Simulation summary

Calculations on the (012) surface of CuInTeS in I212121 with r2SCAN meta-GGA yield a surface energy of 0.4 J m⁻².
With r2SCAN meta-GGA, we obtain for the (10-11) facet of barium antimonate (BaSb2O6) in P-31m, No. 162 a surface energy of 0.9 J m⁻².